First-principles data

Crystal & System & Method & Remark & Shortest Cl-Zn bond length between adsorbate and surface [Å] & Shortest W-O bond length between adsorbate and surface [Å] & Largest-magnitude change in W-Cl bond length on adsorption (signed) [Å] \\
\hline
WCl5 adsorbed on fluorinated wurtzite ZnO(10-10), with 11.9 F per nm² & coverage 0.75 per nm², intact & r2SCAN+rVV10 & partly dissociated, with a bond stretched by over 18%; the surface is metastable, as it has a lower form; at best metastable, as a reacted form is lower in r2SCAN+rVV10; a bond of the surface opens & 2.32 & 1.83 & 0.496 \\